Computed values

La<sub>3</sub>NbO<sub>7</sub> (#62), +2.4% biaxial strain in the (100) plane, other dimensions held by DFT-PBEsol → lowest q = 0 optical phonon frequency ν<sub>opt</sub> (minus sign if imaginary) 54.08 cm^-1, average ε<sub>∞</sub> 4.941, long-wavelength index of refraction (isotropic average) 2.223
Ba2Rh2Zn (R-3m) by PET-OMat-S (machine-learned potential) → lowest q = 0 optical phonon frequency ν<sub>opt</sub> (minus sign if imaginary) 24.65 cm^-1
PbGeSeO<sub>6</sub> (#149) by DFT-PBEsol → lowest q = 0 optical phonon frequency ν<sub>opt</sub> (minus sign if imaginary) 83.83 cm^-1, average ε<sub>∞</sub> 4.803, long-wavelength index of refraction (isotropic average) 2.192
Ga3Sc4BN8 (P3m1) by PET-OMat-S (machine-learned potential) → lowest q = 0 optical phonon frequency ν<sub>opt</sub> (minus sign if imaginary) -270.6 cm^-1
Ba<sub>2</sub>CoZnN (#123) by DFT-PBEsol → lowest q = 0 optical phonon frequency ν<sub>opt</sub> (minus sign if imaginary) 31.50 cm^-1
Ni<sub>2</sub>CrAl<sub>3</sub>O<sub>8</sub> (#166) by PET-OMat-S (machine-learned potential) → lowest q = 0 optical phonon frequency ν<sub>opt</sub> (minus sign if imaginary) 183.4 cm^-1
ZrPo (#194), +1.5% uniaxial strain along [1-100], other dimensions held by DFT-PBEsol → lowest q = 0 optical phonon frequency ν<sub>opt</sub> (minus sign if imaginary) 91.37 cm^-1
WLi<sub>6</sub> (#225) by PET-OMAD-S (machine-learned potential) → lowest q = 0 optical phonon frequency ν<sub>opt</sub> (minus sign if imaginary) -137.3 cm^-1
TlInF<sub>2</sub> (#38) by DFT-PBEsol → lowest q = 0 optical phonon frequency ν<sub>opt</sub> (minus sign if imaginary) -72.54 cm^-1
YGeTaO<sub>6</sub> (#102) by SevenNet-0 (machine-learned potential) → lowest q = 0 optical phonon frequency ν<sub>opt</sub> (minus sign if imaginary) 71.31 cm^-1
Pd<sub>9</sub>Ni<sub>2</sub>Te (#123) by MACE-MPA-0 (machine-learned potential) → lowest q = 0 optical phonon frequency ν<sub>opt</sub> (minus sign if imaginary) 52.40 cm^-1
RaCaScBiO<sub>6</sub> (#216) by PET-MAD-S 1.6 (machine-learned potential) → lowest q = 0 optical phonon frequency ν<sub>opt</sub> (minus sign if imaginary) -190.5 cm^-1
ZnMnF<sub>6</sub> (#149) by DFT-PBEsol → lowest q = 0 optical phonon frequency ν<sub>opt</sub> (minus sign if imaginary) 125.5 cm^-1
HfZrCuAuSn<sub>4</sub> (#25) by MACE-MPA-0 (machine-learned potential) → lowest q = 0 optical phonon frequency ν<sub>opt</sub> (minus sign if imaginary) 41.72 cm^-1
AgCu<sub>2</sub>I<sub>4</sub> (#111) by GFN1-xTB (tight binding) → lowest q = 0 optical phonon frequency ν<sub>opt</sub> (minus sign if imaginary) 45.81 cm^-1
Sr<sub>2</sub>Zr<sub>2</sub>N<sub>5</sub> (#123) by MACE-MPA-0 (machine-learned potential) → lowest q = 0 optical phonon frequency ν<sub>opt</sub> (minus sign if imaginary) 31.05 cm^-1